polar o-Hf0.5Zr0.5O2 with 18.8% of the cations replaced by Pr and 4.69% of the O sites left vacant as compensation, stress-free, one quasi-random Hf13Zr13Pr6O61 cell by r²SCAN+rVV10 (remark: not checked against measurements; the polar phase is strongly distorted; 4f levels left out) → calculated band gap (counting any defect levels) 4.04 eV
(Be, Ge)-codoped w-AlN with Be on 4.17% and Ge on 4.17% of cation sites, stress-free, one quasi-random Al44Be2Ge2N48 cell, lowest unconstrained path found for polarization reversal in 48 formula units by HSE06 on r²SCAN+rVV10 geometries → calculated band gap (at the transition state) 5.01 eV
cation–anion co-doped tetragonal HfO2 (P42/nmc) with Al on 3.12% of cation sites and H on 1.56% of anion sites, stress-free, one quasi-random Hf31AlO63H cell by r²SCAN+rVV10 (remark: not checked against measurements; the tetragonal cell is distorted, and is tetragonal only on average) → calculated band gap (counting any defect levels) 4.90 eV
lanthanum and phosphorus co-doped tetragonal-phase Hf0.5Zr0.5O2 (P42/nmc), at 9.38% and 9.38% of cation sites, respectively, stress-free, one quasi-random Hf13Zr13La3P3O64 cell by r²SCAN+rVV10 (remark: not checked against measurements; the tetragonal cell is distorted, and is tetragonal only on average) → calculated band gap (counting any defect levels) 4.28 eV